Simulation summary

## Ti2Ni5Pd (space group C222, No. 21)
EAM (force field) results
bulk elastic modulus: 127 GPa